PBEsol+DMFT gives tetragonal CoNiCu (space group I4mm, #107) a max. long-lived d moment (PM state) of 1.154 μB, a max. d-shell μ_inst of 1.694 μB and a ratio of the quasiparticle effective mass to the band mass of 2.793. HSE12s gives hexagonal Ti₆ZnSn₂ (space group P6̄2m, #189) a density of states within about 0.2 eV of the Fermi energy of 0.738 states/eV per atom. DFT-HSE06 predicts that monoclinic Be₂Si₂P₃Sb (space group C2, #5) has a mass density of 3.283 g/cc, an average distance from each atom to its closest neighbor of 2.223 Å, a lattice constant a of 11.71 Å, a b of 5.272 Å, a lattice parameter c of 5.281 Å and an angle β between the conventional lattice vectors a and c of 116.3 degrees. GFN1-xTB (tight binding) gives rhombohedral SnSi₇ (space group R3m, #160) a V/N of 23.0 Å^3/atom. DFT-r2SCAN gives trigonal MgHgZn₂Te₄ (space group P3m1, #156) (remark: doubtful: two programs disagree under PBEsol) a Tr(κL)/3 at room temperature of 2.676 W/(m·K), a lattice thermal conductivity perpendicular to the c axis at room temperature of 3.234 W/(m·K), a lattice contribution to the c-axis thermal conductivity at room temperature of 1.559 W/(m·K) and a κl,avg (300 K, no isotope scattering) of 2.737 W/(m·K). HISS predicts that tetragonal Mg₅Sc₃ (space group I4/mmm, #139) has a theoretical band gap of 0.00 eV. DFT-r2SCAN predicts that trigonal Mg₆Se₅O (space group P31m, #157) has a V/N of 23.0 Å^3/atom. DFT-r2SCAN gives NiAl2 (space group Immm) a formation enthalpy of -0.41 eV/atom. PET-OMat-S+D3(BJ) (machine-learned potential) gives trigonal Sn₃Pt₂S₈Se₂ (space group P3m1, #156) (-1% uniaxial strain along [11-20]) a ΔE vs. the undeformed cell of 0.754 meV/atom and a uniaxial stress σ (positive in tension) of -1.201 GPa. DFT-HSE06 predicts that trigonal Be₃Hg₂ZnSe₆ (space group P3m1, #156) has a theoretical band gap of 0.90 eV. DFT-PBEsol predicts that rhombohedral GaAl₄As₃Sb₂ (space group R3m, #160) has a theoretical band gap of 0.48 eV. Stillinger-Weber (force field) predicts that monoclinic Cd₃HgSTe₃ (space group Pm, #6) (at 1.5 GPa) has a V/N of 30.5 Å^3/atom.